Calculated properties

Calculations on an extra K atom in amorphous HfSiO4 (charge +1, mean over cells' lowest sites) with r2SCAN (remark: a learned potential made the glass) yield a Bader charge of K of 0.91 e and a net spin moment of 0.0 μB.

With r2SCAN, we obtain for interstitial K in amorphous Pd80Si20 (seeded in the largest open-volume sites and relaxed, site-averaged) (remark: a learned potential made the glass) a Bader charge of K (at the easiest hop's saddle) of 0.65 e, a Bader volume of K (at the easiest hop's saddle) of 14.1 Å³, a magnetic moment of K (at the easiest hop's saddle) of 0 μB and a distance from K to its nearest atom (at the easiest hop's saddle) of 2.71 Å.

Calculations on interstitial K in amorphous Sc2O3 (charge state q = +1, lowest-energy site per supercell, averaged over supercells) with r2SCAN (remark: a learned potential made the glass) yield a Bader charge of K of 0.80 e and a net spin moment of 0.0 μB.